DFT results

Within Boltzmann equation in r2SCAN, monoclinic Be₂Ge₂As₃P in C2 is found to have a fraction of the phonon thermal conductivity carried by interband tunneling at room temperature (r2SCAN BTE) of 0.09 %, a r2SCAN Boltzmann-transport lattice thermal conductivity anisotropy (highest/lowest direction) at room temperature of 1.03, a κ_lat along the lowest-conductivity axis (T = 300 K, BTE, r²SCAN) of 40.43 W m⁻¹ K⁻¹, an average relative linewidth ⟨Γ/ω⟩ at room temperature from the r2SCAN phonon Boltzmann equation of 0.29 % and a r2SCAN direction-averaged lattice thermal conductivity κL at room temperature of 41.3 W m⁻¹ K⁻¹.

tetragonal TlInSe₂ in I4/mcm was studied in Boltzmann equation in r2SCAN+rVV10, where its fraction of the phonon thermal conductivity carried by interband tunneling at room temperature (r2SCAN BTE) equals 11.74 %, its r2SCAN Boltzmann-transport lattice thermal conductivity anisotropy (highest/lowest direction) at room temperature equals 3.58, its κ_lat along the lowest-conductivity axis (T = 300 K, BTE, r²SCAN) equals 0.40 W m⁻¹ K⁻¹, its average relative linewidth ⟨Γ/ω⟩ at room temperature from the r2SCAN phonon Boltzmann equation equals 5.97 % and its BTE-calculated mean phonon thermal conductivity κph at room temperature using the r²SCAN functional equals 0.74 W m⁻¹ K⁻¹.